Calculated properties

Compound	System	Theory	Remark	Relative weight of the specified vibration in the band [%]
(101) face of α-cristobalite SiO2 bearing 2.4 –OSi(CH3)3 and 2.4 –OH groups per square nanometer	band of the rock of CH3 bonded to Si (mixed with the antisymmetric Si-C stretch of CH3 bonded to Si; motion of the slab's own bonds; the 2nd highest in wavenumber of 3 such; 5 modes per cell) at the reacting site after the step O-H* + HfCl4 → O-HfCl3* + HCl, cell area 1.6 nm²	r2SCAN+rVV10	one of several forms of this termination; the product may have lower forms; less sure, as it couples to atoms that were held	67
Mo(110)-(2×1)-O with O in threefold hollows at half-monolayer coverage	band of the skeletal bend at N bonded to two C and two Mo (mixed with the symmetric Mo-N stretch of N bonded to two C and two Mo; rock of CH3 bonded to N; the higher in wavenumber of 2 such; one mode per cell) at the reacting site after the step SiMe3(NMe2) → SiMe3* + NMe2*, cell area 1.1 nm²	r2SCAN+rVV10	the product may have lower forms	47
hydroxylated m-HfO2(001) surface at a bridging OH coverage of 7.6 nm⁻²	band of the antisymmetric Hf-O stretch of O bonded to three Hf (mixed with the symmetric Hf-O stretch of OH bonded to two Hf; the 3rd highest in wavenumber of 3 such; one mode per cell) at the reacting site after the step O-H* + HfCl4 → O-HfCl3* + HCl, cell area 1.1 nm²	r2SCAN+rVV10	the product may have lower forms; less sure, as it couples to atoms that were held	34
hydroxylated α-Al2O3(0001), with 15.3 bridging OH per nm²	band of the bend of OH bonded to two Al (mixed with the bend of OH bonded to two Al and Mo; the 2nd highest in wavenumber of 3 such; 5 modes per cell) at the reacting site after the step O-H* + O-MoF5* → (O)2MoF4* + HF (earlier: MoF6 binds at O-H and loses F as HF), 1.4 nm² cell	r2SCAN+rVV10	the product may have lower forms	76
β-Si3N4(0001) with 6.0 NH2 and 6.0 NH per nm²	band of the bend of NH bonded to Hf and N (mixed with the twist of NH2 bonded to Hf and N; one mode per cell) at the reacting site after the step N-HfCl3* + N2H4 → N-HfCl2(NHNH2)* + HCl (earlier: HfCl4 binds at N-H and loses Cl as HCl), 1.5 nm² cell	r2SCAN+rVV10	the product may have lower forms	68
clean Si(001)-(2×1) surface	band of the symmetric stretch of H bonded to Ge and Si (one mode per cell) at the reacting site after the step Ge2H6(g) → Ge2H5* + H* (at the two atoms of one dimer (bare Ge and bare Ge)), cell area 2.4 nm²	r2SCAN+rVV10	the product may have lower forms	80